Computed values

| formula | symmetry | system | method | distance from Te to its farthest first-shell neighbor [Å] | out-of-plane strain normal to (100) [%] |
|---|---|---|---|---|---|
| Ag2GeTe3 | Cmc21 | -1.5% biaxial strain in the (100) plane | HSE06 hybrid DFT | 2.809 | 1.508 |